Simulation summary

Within r²SCAN+rVV10, Cd₂TeSe (P4̄m2) is found to have an electron effective mass for density of states calculations of 0.092 m_e, a Nc at 300 K of 7.1e+17 cm⁻³, an energy offset of the second conduction band from the first of 2.16 eV, a hole effective mass of 0.59 m_e, a valence-band density-of-states effective mass of 1.3 m_e and an effective valence band density of states (300 K) of 3.9e+19 cm⁻³. Within r²SCAN+U, Ba2Ni7F18 (P-1) is found to have an electron effective mass for density of states calculations of 13 m_e, a Nc at 300 K of 1.2e+21 cm⁻³, an energy of the next same-spin conduction band above the lowest conduction band of 0.03 eV, an energy of the opposite-spin conduction band minimum above the CBM of 0.27 eV, a hole effective mass of 18 m_e and a valence-band density-of-states effective mass of 12 m_e. C₁₈H₂₄O₂ (P1̄) was studied in r²SCAN+rVV10, where its electron effective mass for density of states calculations equals 3.1 m_e, its Nc at 300 K equals 1.4e+20 cm⁻³, its energy offset of the second conduction band from the first equals 0.49 eV, its hole effective mass equals 3.3 m_e, its valence-band density-of-states effective mass equals 5.1 m_e and its effective valence band density of states (300 K) equals 2.9e+20 cm⁻³. Within r²SCAN+rVV10, RbLiReCl₆ (P3̄1c) is found to have an electron effective mass for density of states calculations of 13 m_e, a Nc at 300 K of 1.1e+21 cm⁻³, an energy of the next same-spin conduction band above the lowest conduction band of 0.00 eV, a hole effective mass of 6.6 m_e, a valence-band density-of-states effective mass of 6.4 m_e and an effective valence band density of states (300 K) of 4.1e+20 cm⁻³.